Computed values

orthorhombic barium bismuth nitride Ba2BiN (#63) by r2SCAN+rVV10 -> magnetic moment per atom 0.00 Bohr magnetons per atom
triclinic IrTe2 by r2SCAN+rVV10 -> magnetic moment per atom 0.00 Bohr magnetons per atom
rhombohedral GeSb2Te4 (#160) by r2SCAN+D4 -> magnetic moment per atom 0.00 Bohr magnetons per atom
tetragonal potassium mercury chloride KHgCl (#129) by r2SCAN+rVV10 -> magnetic moment per atom 0.00 Bohr magnetons per atom
MgBeSe2 (I-42d) by DFT-r2SCAN -> magnetic moment per atom 0.00 Bohr magnetons per atom
orthorhombic NbMo2Al intermetallic (#40) by r2SCAN+rVV10 -> magnetic moment per atom 0.00 Bohr magnetons per atom
tetragonal lead indium iodide PbInI5 (#82) by r2SCAN+rVV10 -> magnetic moment per atom 0.00 Bohr magnetons per atom
Zn2Ge2As3P (Fmm2) by r2SCAN+D4 -> magnetic moment per atom 0.00 Bohr magnetons per atom
orthorhombic KP2N3F2 (#30) by DFT-r2SCAN -> magnetic moment per atom 0.00 Bohr magnetons per atom
orthorhombic Nb2SeSI2 (#44) by r2SCAN+rVV10 -> magnetic moment per atom 0.00 Bohr magnetons per atom
Au2InPb3 (P-4m2) by DFT-r2SCAN -> magnetic moment per atom 0.00 Bohr magnetons per atom
trigonal HgAs2O6 (#162) by DFT-r2SCAN -> magnetic moment per atom 0.00 Bohr magnetons per atom
hexagonal potassium oxide K2O2 (#189) by r2SCAN+rVV10 -> magnetic moment per atom 0.00 Bohr magnetons per atom
trigonal sodium strontium oxide Na2SrO2 (#164) by r2SCAN+rVV10 -> magnetic moment per atom 0.00 Bohr magnetons per atom
hexagonal zirconium chloride ZrCl2 (#194) by r2SCAN+D4 -> magnetic moment per atom 0.00 Bohr magnetons per atom
trigonal Zr2CI2 (#164) by r2SCAN+rVV10 -> magnetic moment per atom 0.00 Bohr magnetons per atom
monoclinic lithium mercury oxide LiHgO (#12) by rev-vdW-DF2 -> magnetic moment per atom 0.00 Bohr magnetons per atom
BaAl2O4 (R3) by DFT-r2SCAN -> magnetic moment per atom 0.00 Bohr magnetons per atom
Ba2Bi (I4/mmm) by DFT-PBEsol -> magnetic moment per atom 0.00 Bohr magnetons per atom
ScZrI4 (Cm) by r2SCAN+rVV10 -> magnetic moment per atom 0.00 Bohr magnetons per atom
trigonal yttrium uranium oxide Y2UO6 (#164) by r2SCAN+D4 -> magnetic moment per atom 0.00 Bohr magnetons per atom
tetragonal lanthanum cobalt gallium oxide La2CoGaO6 (#83) by r2SCAN+U -> magnetic moment per atom 0.00 Bohr magnetons per atom
orthorhombic VPd2 intermetallic (#71) by DFT-r2SCAN -> magnetic moment per atom 0.00 Bohr magnetons per atom
orthorhombic lead tin chloride Pb2SnCl6 (#62) by r2SCAN+rVV10 -> magnetic moment per atom 0.00 Bohr magnetons per atom